Crystal & Symmetry & Theory & Result \\
\hline
Pb$_3$Te$_2$I$_2$ & No. 12 & r2SCAN+rVV10 & hole effective mass along [010] 0.11 m₀; hole mass 12° off the a-axis 0.31 m₀; hole effective mass m$_h$* at 12° from the (001) normal 6.2 m₀ \\
scandium selenide Sc$_2$Se$_3$ & No. 70 & r²SCAN & hole effective mass along [010] 0.55 m₀; hole effective mass along [100] 0.58 m₀; hole effective mass along the c axis 0.58 m₀ \\
KRhP$_4$O$_{12}$ & No. 12 & r²SCAN & hole mass 2° off the a-axis 3.5 m₀ \\
C$_{10}$H$_{18}$F$_6$N$_4$Si & No. 14 & r2SCAN+rVV10 & hole effective mass along [100] 1.8 m₀; hole effective mass along [010] 11 m₀; out-of-plane hole effective mass (⊥ ab) 13 m₀ \\
Na3Rh2NpS6 & C2/m & r²SCAN & hole effective mass along [010] 1.5 m₀; hole mass 3° off the a-axis 1.8 m₀; hole effective mass m$_h$* at 3° from the (001) normal 17 m₀ \\
C$_{15}$H$_9$NO$_6$ & No. 2 & r2SCAN+rVV10 & hole effective mass at 18° from [1−10] 3.2 m₀; hole effective mass at 19° from [110] 4.0 m₀; hole effective mass m$_h$* at 11° from the (001) normal 31 m₀ \\
Rb$_2$CaP$_4$O$_{12}$ & No. 82 & r²SCAN & m$_h$* (ab plane) 31 m₀; hole effective mass along the c axis 11 m₀ \\
CaInAlS4 & Cmcm & r²SCAN & hole effective mass along [100] 0.56 m₀; hole effective mass along the c axis 3.0 m₀; hole effective mass along [010] 42 m₀ \\
C$_8$H$_{16}$N$_6$NiO$_4$ & No. 14 & r2SCAN+rVV10 & hole effective mass along [010] 24 m₀ \\
francium rubidium selenide Fr$_3$RbSe$_2$ & No. 115 & r2SCAN+rVV10 & m$_h$* (ab plane) 2.7 m₀; hole effective mass along the c axis 1.6 m₀ \\
Ca$_2$CrSbO$_6$ & No. 14 & r2SCAN+U & hole mass 5° off the a-axis 2.5 m₀; hole effective mass along [010] 2.5 m₀; hole effective mass m$_h$* at 5° from the (001) normal 2.9 m₀ \\
C$_{16}$H$_{15}$FO$_4$ & No. 2 & r2SCAN+rVV10 & effective mass of holes at 18° to the bc-plane normal 42 m₀ \\
Cs2U2PuTe6 & C2/m & r2SCAN+rVV10 & hole effective mass along [010] 2.0 m₀; hole effective mass along [100] 3.5 m₀ \\
C$_{32}$H$_{40}$N$_2$S$_2$ & No. 2 & r2SCAN+rVV10 & effective hole mass m$_h$ parallel to [1−11] 0.62 m₀; hole mass 26° off the a-axis 31 m₀ \\
calcium titanium oxide CaTi$_2$O$_5$ & No. 5 & r²SCAN & hole effective mass along [010] 2.3 m₀; m$_h$* (2° from c) 21 m₀ \\
silver zinc fluoride Ag$_2$Zn$_3$F$_8$ & No. 12 & r²SCAN & hole effective mass at 17° from [101] 2.2 m₀; hole effective mass along [010] 13 m₀ \\
double perovskite Sr$_2$CrSbO$_6$ & No. 87 & r2SCAN+U & m$_h$* (ab plane) 3.1 m₀; hole effective mass along the c axis 15 m₀ \\
C10H12Ag2N2O6S8 & P21/c & r2SCAN+rVV10 & hole effective mass along the c axis 1.7 m₀; hole effective mass along [010] 8.0 m₀ \\
Na$_2$SnH$_2$F$_8$ & No. 12 & r²SCAN & hole effective mass along [010] 3.7 m₀; effective hole mass m$_h$ parallel to [101] 18 m₀; hole effective mass at 17° from [10−1] 48 m₀ \\
GeSb$_2$Te$_4$ & No. 160 & r2SCAN+rVV10 & m$_h$* (ab plane) 0.20 m₀; hole effective mass along the c axis 0.38 m₀ \\
Na2Hf(BO3)2 & R-3 & r²SCAN & m$_h$* (ab plane) 2.5 m₀; hole effective mass along the c axis 10 m₀ \\
C$_{15}$H$_{11}$ClN$_2$O$_3$ & No. 2 & r2SCAN+rVV10 & hole effective mass at 13° from [110] 46 m₀ \\
silver copper nickel fluoride Ag$_2$CuNiF$_6$ & No. 14 & r2SCAN+U & out-of-plane hole effective mass (⊥ ab) 4.7 m₀; hole effective mass along [010] 25 m₀; hole effective mass along [100] 39 m₀ \\
NaLi2Np3Se6 & C2/m & r²SCAN & hole effective mass along [010] 0.29 m₀; hole effective mass at 22° from [101] 9.6 m₀; hole effective mass at 19° from [10−1] 30 m₀ \\